First-principles data

Ra2AcAgCu2O7 (Pmmm), compare: unasked by GGA-PBE => volume in PBE 15.57 Å³ per atom, formation energy in PBE -1.625 eV per atom, largest moment on an atom in PBE 0.00 μB
Hf9S (P-6m2), compare: mixture by GGA-PBE => volume in PBE 21.71 Å³ per atom, formation energy in PBE -0.284 eV per atom
Hf3Pt4 (R-3), compare: elements by GGA-PBE => volume in PBE 18.12 Å³ per atom, formation energy in PBE -1.084 eV per atom
TiMoB4 (P6/mmm), compare: mixture by GGA-PBE => volume in PBE 8.64 Å³ per atom, formation energy in PBE -0.695 eV per atom
LaPt2Si (Cmcm), compare: mixture by GGA-PBE => volume in PBE 20.25 Å³ per atom, formation energy in PBE -1.143 eV per atom
Li5MnN4 (Pmmn), compare: mixture by GGA-PBE => volume in PBE 10.01 Å³ per atom, formation energy in PBE -0.529 eV per atom
PdSnF8 (Imm2), compare: mixture by GGA-PBE => volume in PBE 14.14 Å³ per atom, formation energy in PBE -1.734 eV per atom
MgRh2H6 (I4/mmm), compare: mixture by GGA-PBE => volume in PBE 9.80 Å³ per atom, formation energy in PBE -0.076 eV per atom
Ru2As (Pnma), compare: mixture by GGA-PBE => volume in PBE 14.18 Å³ per atom, formation energy in PBE -0.057 eV per atom
Ti2Ta3Si3 (P63/mcm), compare: mixture by GGA-PBE => volume in PBE 15.56 Å³ per atom, formation energy in PBE -0.643 eV per atom, largest moment on an atom in PBE 0.00 μB
NiZnGe (F-43m), compare: mixture by GGA-PBE => volume in PBE 15.17 Å³ per atom, formation energy in PBE -0.172 eV per atom
Sr(OH)F·H2O (Pmc21), compare: mixture by GGA-PBE => volume in PBE 10.54 Å³ per atom, formation energy in PBE -1.913 eV per atom
AgHgAsTe3 (Cc), compare: mixture by GGA-PBE => volume in PBE 32.08 Å³ per atom, formation energy in PBE -0.058 eV per atom